Computed values

Al2LuSbTe6 [Pm, monoclinic] was studied in r²SCAN+D3, where its formation energy equals -0.6 eV atom⁻¹.
NaAlI2Cl2 [P3121] was studied in PBE, where its formation energy equals -1.3 eV atom⁻¹.
Within r2SCAN, the manganese iron silicide Mn5FeSi2 [P-4m2, tetragonal] is found to have a net magnetization of 0.4 Bohr magnetons per atom.
the mercury gallium sulfide Hg3Ga6S11 [P1, triclinic] was studied in r2SCAN, where its formation energy equals -0.6 eV atom⁻¹.